First-principles data

Calculations on the orthorhombic CsOsNO₃ (0 1 0) surface (#62) (film 3.6 angstroms in thickness) with r2SCAN+D3(BJ)-ATM yield a surface energy of 0.21 J/m².

With hybrid DFT (HSE06), we obtain for Sb replacing C (site 2 of 3) in monoclinic GaSi₃C₃N (#6) (substituted fraction x = 1/12) a calculated widest gap near the Fermi level of 2.921 eV and a calculated gap between filled and empty levels of 0.000 eV.

Calculations on In replacing Sn (7-fold site) in orthorhombic Pt₃Sn₂ (#63) (substituted fraction x = 1/12) with r2SCAN+SOC (remark: doubtful: it includes the strain energy of another functional's geometry) yield a substitution energy of 0.12 eV.

With hybrid DFT (HSE06), we obtain for a neutral Ge-on-Sn antisite defect (site 1 of 2) in rhombohedral ordered Sn₀.₂₅Ge₀.₇₅ (#160) (periodic cell with 32 atoms) a density of states within about 0.4 eV of the Fermi level of 0.043 states/eV per atom.

With DFT (r2SCAN), we obtain for BaIrNiAs2 (I-4m2) a volume of 20.9 Å³ per atom.

With HSE12s, we obtain for the NiAs-type niobium monosulfide (101̄0) surface (film 11.3 angstroms in thickness) a work function of 3.99 eV.

Calculations on the monoclinic Mg₂IrZn₂ (0 0 1) surface (#15) (film 9.9 angstroms in thickness) with BLYP yield a density of states within about 0.2 eV of the Fermi level of 0.334 states/eV per atom.

With DFT (r2SCAN), we obtain for Au replacing Mg in cubic MgScZnIn (#216) (substituted fraction x = 1/8) a density of states within about 0.4 eV of the Fermi level of 0.348 states/eV per atom.

With DFT (r2SCAN), we obtain for Ge replacing Mo (site 2 of 2) in monoclinic Zn₃Mo₂O₉ (#11) (substituted fraction x = 1/4) a lattice constant a of 7.660 Å, a lattice constant b of 7.039 Å, a lattice constant c of 8.176 Å, a mean distance from the doped site to its 4 nearest neighbours of 1.759 Å and a change in volume per atom of -3.283 %.

With DFT-PBEsol, we obtain for Ge replacing P (site 2 of 2) in triclinic MgCu₂P₂O₈ (#1) (substituted fraction x = 1/8) a lattice constant a of 4.826 Å, a lattice constant b of 5.330 Å, a lattice constant c of 6.353 Å, a mean distance from the doped site to its 4 nearest neighbours of 1.764 Å and a change in volume per atom of 0.529 %.

Calculations on a neutral Li interstitial in LuF3 (Pm-3m) (32-atom cell, Lu-rich) with r2SCAN+D3(BJ) (remark: doubtful: it includes the strain energy of another functional's geometry) yield a formation energy of 0.76 eV.

Calculations on orthorhombic IrPd₅ (#38) with DFT (r2SCAN) yield a density of states within about 0.4 eV of the Fermi level of 1.693 states/eV per atom.